Calculated properties

optB88-vdW//rev-vdW-DF2 gives the cleavage of adsorbed C$_{2}$H$_{5}$ into adsorbed C$_{2}$H$_{4}$ and one H adatom on the Si-terminated (021) face of TiSi$_{2}$ in the C49 structure (lattice constants ordered a < c < b) (remark: the same calculation in rev-vdW-DF2 missed its lab check) an activation barrier from the adsorbed reactant of 1.63 eV.